First-principles data

Mo3NbSe6Te2 [P3m1], neutral vacancy on the Se sublattice (site 3 of 6), 36 atoms per supercell, pure elements as reference / HSE06 (remark: doubtful: it includes the strain energy of another functional's geometry) / defect formation energy 3.21 eV
Ga7P3As3Sb [R3m], Al substituting for Ga (site 5 of 7), 1 in 21 / BEEF-vdW (remark: doubtful: it includes the strain energy of another functional's geometry) / ΔE_sub -0.38 eV
Al6P5Sb [C2] / PBEsol / atomic volume 21.7 Å³ per atom
RbFeGaF6 [P312] / CAM-B3LYP (remark: doubtful) / computed largest eigenvalue gap in the neighborhood of the Fermi level 6.851 eV